According to r2SCAN meta-GGA, Al on the Hf site in hafnium(IV) sulfide [I4̄2d] (x_Al = 25%) has a c-axis length of 10.67 Å, an average of the 4 shortest interatomic distances from the doping site of 2.246 Å and a relative change in volume per atom of -6.939 %. According to GGA-PBE, In on the Au site (site 1 of 2) in Au₃Cu [P4/mmm] (doped at 1 in 24, biaxially strained by +1.5% in the (001) plane) (remark: doubtful) has a c-axis length of 4.025 Å. At the GGA-PBEsol level, Cd substituting for Ga in MgSc2Ga2 [P4/mbm] (25% Cd) (remark: doubtful) shows a c-axis length of 3.661 Å and a relative change in volume per atom of 3.216 %. According to GGA-PBE, Cl on the Se site in ordered Hg₀.₅Zn₀.₅S₀.₅Se₀.₅ [R3m] (x_Cl = 25%) (remark: doubtful) has a c-axis length of 20.73 Å, an average of the 4 shortest interatomic distances from the doping site of 2.816 Å and a relative change in volume per atom of 3.913 %. According to GGA-PBEsol, Cd on the In site (site 1 of 3) in Au₂In₃Sb [R3m] (site fraction 1/12) (remark: doubtful) has a c-axis length of 23.05 Å. At the GGA-PBE level, Zn on the Ag site in silver(I) orthoborate [R3̄c] (site fraction 1/12) shows a c-axis length of 13.91 Å, an average of the 2 shortest interatomic distances from the doping site of 1.915 Å and a relative change in volume per atom of -1.847 %. At the GGA-PBE level, N on the O site (next to 2 Zr) in ordered PbZr₀.₅Ti₀.₅O₃ [Pmm2] (x_N = 16.7%) (remark: doubtful) shows a c-axis length of 4.360 Å and a relative change in volume per atom of 0.460 %. At the r2SCAN meta-GGA level, Sb substituting for Sn in NaSnN [P63mc] (12.5% Sb) (remark: doubtful) shows a c-axis length of 10.88 Å. At the GGA-PBEsol level, In on the Hg site (site 3 of 5) in Cd₂Hg₅Te₇ [R3m] (x_In = 20%) (remark: doubtful) shows a c-axis length of 79.13 Å. At the GGA-PBEsol level, Ge on the Ga site in CuAu-ordered GaP₀.₅As₀.₅ (x_Ge = 25%) shows a c-axis length of 5.383 Å, an average of the 4 shortest interatomic distances from the doping site of 2.451 Å and a relative change in volume per atom of 1.741 %. At the r2SCAN meta-GGA level, Sb on the Pb site (site 6 of 6) in Pb₆SSe₃Te₂ [P3m1] (site fraction 1/18) (remark: doubtful) shows a c-axis length of 21.84 Å. According to GGA-PBEsol, Ba on the K site in K₂NaCl₃ [P3̄m1] (site fraction 1/8) (remark: doubtful) has a c-axis length of 10.62 Å. According to rev-vdW-DF2, S substituting for N (site 4 of 4) in SbBN2 [P3m1] (1 in 16) (remark: doubtful) has a c-axis length of 14.40 Å. At the GGA-PBEsol level, TiSn₃S₄TeSe₃ [R3m] (remark: doubtful) shows a c-axis length of 17.60 Å. According to GGA-PBEsol, Bi on the Si site (site 2 of 5) in ordered Ge₀.₅Si₂.₅N₄ [Pm] (site fraction 1/10) (remark: doubtful) has a c-axis length of 7.710 Å. At the GGA-PBE level, Pb on the Li site in Li₂ZnOSe [P4/mmm] (site fraction 1/16) shows a c-axis length of 4.106 Å, an average of the 2 shortest interatomic distances from the doping site of 2.434 Å and a relative change in volume per atom of 7.425 %.